Simulation summary

compound & space group & system & functional & remark & result \\
\hline
IrNi7GeSi7 & Pm & - & r2SCAN+rVV10 & doubtful: it includes the strain energy of another functional's geometry & energy of formation -0.49 eV per atom \\
Rb5Co2O4 & P-1 & - & GAM & - & calculated gap between filled and empty levels 0.022 eV \\
RuBi2O6 & C2/m & - & PBEsol+DMFT & - & largest lasting moment of a d shell in the paramagnet 0.262 μB; largest instantaneous moment of a d shell 1.677 μB \\
Nb4AlC2As (11-20) & P-6m2, No. 187 & 8.0 Å thick film & PBEsol & - & work function 3.82 eV \\
CdZn5Se4Te2 & Cm, No. 8 & gallium on the zinc site (site 5 of 5), sublattice concentration 1/15 & PBEsol+D3(BJ) & doubtful: it includes the strain energy of another functional's geometry & substitution energy 0.77 eV \\
Pd4BiAs3 (0 1 0) & Imm2, No. 44 & 12.0 Å thick film & HSE06 & - & calculated band gap 0.00 eV \\
Sc2CrF8 (1 1 0) & C2/m, No. 12 & 15.3 Å thick film & PBEsol+U & - & largest spin moment on one atom 3.740 μB \\
Zn3Al (11-20) & R-3m, No. 166 & 8.4 Å thick film & r²SCAN & - & calculated band gap 0.00 eV \\
NbW3Mo8 & Cmmm & - & PBEsol & - & energy of formation -0.03 eV per atom \\
Mg2Pd2In3 & C2/m, No. 12 & - & MACE-MPA-0 (machine-learned potential) & - & shear modulus (Hill average) 20.81 GPa; Young's modulus (Hill average) 56.36 GPa; Poisson's ratio (Hill average) 0.354; longitudinal speed of sound in a polycrystal 3.666 km/s; transverse speed of sound in a polycrystal 1.743 km/s; elastic Debye temperature 211.7 K \\
Bi2InFeO6 & R3, No. 146 & - & PBEsol+DMFT & - & largest lasting moment of a d shell in the paramagnet 4.719 μB; largest instantaneous moment of a d shell 4.745 μB \\
Nb4Mo3Rh & Pmmm, No. 47 & manganese on the molybdenum site (14-fold site), sublattice concentration 1/12 & HSE06 & - & density of states within about 0.4 eV of the Fermi level 0.452 states/eV per atom \\
BeZn3Se4 (1 0 0) & I-42m, No. 121 & 13.8 Å thick film & PBEsol & - & surface energy 1.14 J/m² \\
Y2VIrRh2 & C2/m & - & HSE06 & - & density of states within about 0.4 eV of the Fermi level 0.355 states/eV per atom \\
LiCuIn2Se4 & I-42m, No. 121 & - & r²SCAN & - & lattice constant a 5.873 Å; lattice constant c 11.73 Å \\
Nb4Co3IrPb4 & P-43m, No. 215 & - & SevenNet-0 (machine-learned potential) & - & energy of formation 0.11 eV per atom \\
Bi2O2S (0 0 1) & Pnnm, No. 58 & 5.7 Å thick film & r²SCAN & - & ionization potential 5.01 eV \\
Si2Se & - & two-dimensional (2D) nanosheet & r²SCAN & - & ionization potential 4.92 eV \\
L21 ScPt2In (1 1 0) & - & 4.6 Å thick film & BLYP & doubtful & work function 3.40 eV \\
Ti4In3 (10-10) & P63/m, No. 176 & 13.8 Å thick film & PBEsol & - & work function 3.73 eV \\
CaZnGe & P31m, No. 157 & neutral zinc antisite on the germanium site (3-fold site), 27-atom cell, μ_i = μ_i(pure element) & HSE06 & doubtful: it includes the strain energy of another functional's geometry & defect formation energy 1.54 eV \\
Cd4ZnSe5 & R3m & - & PBEsol & - & bulk modulus 54 GPa \\
kusachiite (Bi2CuO4) & - & nickel on the bismuth site, sublattice concentration 1/8 & PBEsol & not the ground state & density of states within about 0.4 eV of the Fermi level 0.268 states/eV per atom; largest spin moment on one atom 1.395 μB \\
Ba2MgAu & P4/mmm & (110) surface, 5.7 Å film & PBEsol & - & density of states within about 0.2 eV of the Fermi level 1.022 states/eV per atom \\